Calculated properties

r2SCAN with HSE06 band edges run on Sr2GeO4 (No. 14), vanadium substitutional on Ge, Δμ at the growth limit of lowest defect ΔHf finished: formation energy with the Fermi level at midgap = -0.80 eV
r2SCAN+rVV10 run on Pb0.5La0.5S (No. 225), randomly substituted solid solution finished: volume per atom = 26.8 Å^3/atom
r²SCAN run on alpha-Li3AlH6(21-34) surface, top layer Li2H3, then Li2Al2H6 finished: ESS − EV (filled surface states) = 0.34 eV, surface LUMO depth below the bulk conduction band minimum = 0.24 eV, azimuthally averaged tensile surface stress = 0.3 N/m
r²SCAN run on cubic Laves phase LuAl2(100) surface (No. 227), top layer half a layer of Lu, then 2 Al finished: WF = 3.49 eV
r²SCAN run on HfTi5C5 (C2/m), (001) surface, ending in half a plane of Ti over TiC finished: outward displacement of the outermost Ti atoms relative to the slab centre = -0.22 angstrom
HSE run on zinc-blende ZnSe (No. 216), Al-vacancy pair (Al(Zn)–V(Se)) (remark: the host may rearrange around Al_Zn–v_Se(0)) finished: pair binding energy (positive = bound) for neutral pair from neutral constituents = 0.14 eV
r2SCAN with HSE06 band edges run on alpha-SrSiO3 (No. 15), Si self-interstitial (Si(i)) (remark: further charges may be stable) finished: no. of unpaired e⁻ (charge +4) = 0.00, no. of unpaired e⁻ (charge +2) = 0.00, no. of unpaired e⁻ (charge +1) = 1, no. of unpaired e⁻ (charge 0) = 0.00
HSE run on Tl2TiO3(100) surface (No. 62), top layer O, then TlO, from the bulk band edges finished: ionization potential (IP) = 5.31 eV